First-principles data

When C₂₆H₁₆S₂ (P2₁/c) is calculated with r2SCAN+D3(BJ), the calculated min. direct gap is 2.456 eV.
We ran HSE on AgC₂N₃ (Pnma) (+3% biaxial strain in (001), no Poisson relaxation) and found that its calculated min. direct gap is 5.172 eV.
We ran HSE06+D3(BJ) on C₃H₆N₈ (P1̄) (external pressure of 2 GPa) and found that its calculated min. direct gap is 5.283 eV.
We ran HSEsol on Mg3MoN4 (C2/m) and found that its calculated min. direct gap is 3.362 eV.
We ran GGA-PBEsol on CuInO₆Si₂ (R3) and found that its calculated min. direct gap is 0.560 eV.
When Ti2FePdSb2 (I-42d) (at 5 GPa) is calculated with r²SCAN, the calculated min. direct gap is 1.026 eV.
We ran r2SCAN0 on rhombohedral BiFeO₃ and found that its calculated min. direct gap is 4.788 eV and its largest local spin magnetic moment μ_spin is 4.155 μ_B. In the lab, it shows an ordered moment of 3.8 μB (for Fe, approximate).
When CaMg₅Se₆ (C2/m) is calculated with HSE, the calculated min. direct gap is 3.386 eV.
We ran HSE on AlO₆Sc₂Y (R3̄) and found that its calculated min. direct gap is 6.241 eV.
When TlPbGeO3F (P-6m2) is calculated with AM05, the calculated min. direct gap is 2.779 eV.
When Br₃Ge (R3̄) (cell parameters taken from SiBr₃) is calculated with r2SCAN+D3(BJ), the calculated min. direct gap is 3.161 eV.
When SC16 GaAs (Pa-3) is calculated with r2SCANh, the calculated min. direct gap is 0.203 eV. When GaAs (zincblende, F-43m) is measured, the band gap is 1.42 eV (298 K).
We ran DD-RSH-CAM on C₃H₁₀Cl₂N₂O₄ (P1̄) and found that its calculated min. direct gap is 10.55 eV.
When Ba₂HfSe₄ (P2₁/m) (+2.25% [100]/[010] shear strain) is calculated with GGA-PBEsol, the calculated min. direct gap is 1.925 eV.
When AsLuO₃ (R3m) is calculated with HSE, the calculated min. direct gap is 5.781 eV, the VRH shear modulus G is 26.05 GPa, the E_VRH is 70.62 GPa, the C11 is 161.5 GPa, the C12 is 99.03 GPa and the C13 is 54.03 GPa.
When B6As5Sb (Cm) (-2% biaxial strain in the (001) plane) is calculated with HSE12s, the calculated min. direct gap is 1.792 eV.
We ran HSE on Ge₃Si₆Sn (Imm2) (+2.25% [001]/[010] shear strain) and found that its calculated min. direct gap is 0.693 eV, its E_strained − E_unstrained is 2.414 meV per atom and its shearing stress is 1.569 GPa.
When C₂Cl₄N₃P (Cmcm) (external pressure of 2 GPa) is calculated with HSE06+D3, the calculated min. direct gap is 4.762 eV and the hole effective mass (harmonic mean over directions) is 1.446 mₑ.
We ran B3PW91 on Ag₂LiRbTe₂ (P3̄m1) and found that its calculated min. direct gap is 1.792 eV.
When Hg₂Mg₃STe₄ (R3m) is calculated with SOGGA11-X, the calculated min. direct gap is 2.933 eV.
We ran TASK on C₄H₁₁NO₂Te (Pmn2₁) and found that its calculated min. direct gap is 4.060 eV.
We ran HSE on AgBaBiSr (F4̄3m) and found that its calculated min. direct gap is 0.627 eV.
When Hg₃Mg₃S₄Se₂ (P3m1) is calculated with HSE, the calculated min. direct gap is 1.147 eV and the hole effective mass (harmonic mean over directions) is 0.398 mₑ.
We ran r²SCAN on CdCsF₅Rb₂ (Immm) (-2.25% biaxial strain in (100), no Poisson relaxation) and found that its calculated min. direct gap is 5.331 eV.